Simulation summary

formula & case & theory & remark & Bader atomic charge q(Ge) in the electronic ground state [e] & net Bader charge of the core-ionized germanium atom, core-hole charge included [e] \\
\hline
germanium (100) surface in the 2×1 reconstruction with one hydrogen atom bonded to each dimer atom & surface Ge atom (bonded to 3 Ge, and to Mo of the adsorbate; level with the adsorbate-free surface's top heavy atom) beside the adsorbed product of the step Ge-H* + MoO2Cl2 → Ge-MoO2Cl* + HCl, adsorbed at a surface density of 0.78 × 10¹⁴ per cm² & r²SCAN on r²SCAN+rVV10 geometries & the product may have lower forms & -0.17 & -0.49 \\